Simulation summary

crystal & space group & method & remark & heat of formation [eV per atom] \\
\hline
NiAl₄Ge & P4/mmm, tetragonal & DFT (r2SCAN) & - & -0.26 \\
Ag₂ZnSiO₄ & I-4, tetragonal & r2SCAN+D3(BJ) & doubtful: it includes the strain energy of another functional's geometry & -1.64 \\
SrGa₂B₂O₇ & R32, rhombohedral & DFT (r2SCAN) & - & -2.53 \\
MgBiSbF₈ & Cm, monoclinic & TM & doubtful: it includes the strain energy of another functional's geometry & -2.79 \\
CoNi₂Ag & R-3m, rhombohedral & DFT (r2SCAN) & - & 0.22 \\
RhNiMg2 & P4/mmm & RPA@r2SCAN & - & -0.33 \\
Pt3Au6ZnHg2 & Cmm2 & BEEF-vdW & - & 0.01 \\
TaNiCo₂Cu₂ & Imm2, orthorhombic & MACE-MPA-0 (machine-learned potential) & - & 0.02 \\
InGaAlAs₃ & Imm2, orthorhombic & MS2 & doubtful: it includes the strain energy of another functional's geometry & -0.38 \\
CsMgSb & P4/nmm & mBEEF & - & -0.65 \\
HfAu4Al & Cmmm & DFT (r2SCAN) & - & -0.50 \\
ordered ReS₀.₇₅Se₁.₂₅ & P3m1, trigonal & r2SCAN+D3(BJ) & - & -0.24 \\
Rb₂LiIrI₄Br₂ & C2/m, monoclinic & DFT (PBEsol) & - & -1.14 \\
AlNi₄Sb & F-43m, cubic & DFT (PBEsol) & - & -0.13 \\
Ti₄ZnSiC₂ & P-6m2, hexagonal & PET-OMat-S (machine-learned potential) & - & -0.71 \\
MgRuAs & P4/nmm, tetragonal & DFT (r2SCAN) & - & -0.46 \\